compound & system & method & remark & smallest-magnitude principal value of the ²⁹Si hyperfine tensor [MHz] & intermediate-magnitude principal value of the ²⁹Si hyperfine tensor [MHz] & ²⁹Si principal hyperfine coupling constant of largest magnitude [MHz] \\
\hline
4H-carborundum & defect pair of a substitutional Mg impurity at the Si site and a substitutional Sc impurity at the Si site, 4H polytype, charge +1, spin 2, on the hexagonal site of Si and the quasi-cubic site of Si, about Cs symmetry, nucleus: Si with 4 C at 1.86 to 1.89 Å, 5.98 Å from the atom with the most spin, mean of 2 alike & HSE06 & the ground state is unsure; the isotropic part lacks core polarization & 7.02 & 8.24 & 8.57 \\